Simulation summary

crystal, case, functional, remark, result
gaseous Mo(EtCp)2H2⁻, "doublet, anion of: bis(ethylcyclopentadienyl)dihydridomolybdenum", ωB97X-D3(BJ), the ion is at best metastable, ZPE 8.024 eV
gaseous CrBr2, name: chromium dibromide, ωB97X-D3(BJ), -, ZPE 0.042 eV
gaseous HfCpCl2, name: dichloro(cyclopentadienyl)hafnium, ωB97X-D3(BJ), -, ZPE 2.370 eV
gaseous SiEt2Cl⁻, "singlet, anion of: chlorodiethylsilicon", ωB97X-D3(BJ), -, ZPE 3.585 eV
gaseous AlH2(NH2)⁺, "doublet, cation of: amidodihydridoaluminium", ωB97X-D3(BJ), -, ZPE 1.001 eV; lowest vibrational frequency in the harmonic approximation 120 cm⁻¹; maximum harmonic vibrational wavenumber 3522 cm⁻¹
gaseous Ni(vtms)(CO)2, name: dicarbonyl(vinyltrimethylsilane)nickel, ωB97X-D3(BJ), -, ZPE 4.696 eV
gaseous NbO⁻, "triplet, anion of: niobium monoxide", ωB97X-D3(BJ), -, ZPE 0.062 eV; harmonic frequency 996 cm⁻¹
gaseous NMe2⁺, "triplet, cation of: dimethylaminyl radical", ωB97X-D3(BJ), "a ground state's spin is unsure; the ion is taken intact, though it has a lower isomer", ZPE 2.068 eV